First-principles data

Q: What does HSE06 on r2SCAN geometries give for an O atom (bonded to 1 In, 2 Ga and 1 Zn; 3.26 Å from the defect) at an O vacancy holding one H (charge +1; as H on metal; the missing O was bonded to 1 In, 1 Ga and 1 Zn; nearest metals Ga at 2.0 Å, In at 2.3 Å, Zn at 2.5 Å, Ga at 2.8 Å and Ga at 3.2 Å) in InGaZnO4 with an amorphous structure (remark: such values missed their lab check; a learned potential made the glass; the sign means little, as η is near 1)?
A: The C_Q(¹⁷O) is 1.44 MHz.